Computed values

| formula | space group | functional | CBM effective mass [m_0] |
|---|---|---|---|
| ZrSiN2O | Cm | LDA | 1.05 |
| K5Ca2P3 | I4/mmm | GGA-PBEsol | 0.21 |